Calculated properties

compound; method; remark; result
Au(111)/ZrO2(101) (tetragonal zirconia type) interface; r²SCAN+rVV10; this method failed a lab check: a work of adhesion's change between two substrates; "reversible work per unit area to separate the interface into two free surfaces 0.630 J/m²; work of adhesion (limited to the metal's work of cohesion) 0.626 J/m²"
Pt3Ge2(100) (Pnma) on a K2PtS2(001) (Immm) substrate; r²SCAN+rVV10; this method failed a lab check: work of separation; work per unit area to separate the interface into two free surfaces 1.13 J/m²
YSi2(10-10) (P6/mmm) on a SnF3(100) (Fm-3m) substrate, fit 2; r²SCAN+rVV10; this method failed a lab check: work of separation; work per unit area to separate the interface into two free surfaces 0.371 J/m²
Fm-3m RbI(100) on R-3m NaN3(01-12); r²SCAN+rVV10; -; "work per unit area to separate the interface into two free surfaces 0.206 J/m²; shortest interatomic distance across the interface 3.24 Å; dipole-induced potential shift at the interface 0.299 eV"